K1 Na1 Te1 in Pnma, Na self-interstitial (Na(i)) by HSE06 -> ε(+/0) − Ev 2.84 eV, Ec − ε(+/0) 0.06 eV
O4 Pt1 Sn1 in C2/m by r²SCAN+rVV10 -> calculated smallest direct gap 2.49 eV, calculated SOC-corrected band gap 2.31 eV
In3 N2 Y7(110) slab in Cmmm, In termination above Y by r2SCAN -> work function φ 3.34 eV
F1 La6 P5(001) slab in C2/m, a half layer of P2F termination above 3 La by r²SCAN+rVV10 -> work function φ 3.92 eV